Simulation summary

TASK gives H-containing B_C complex near the SiO₂/4H-SiC(112̄0) interface (interface 1, depth 2.2 Å on the 4H-SiC side) (remark: one site in one model; one charge is only metastable; the passivant doesn't stay bonded at the defect; the same calculation in HSE06 missed its lab check) a transition level above valence band of 4H-SiC (-1/-2) of 3.29 eV.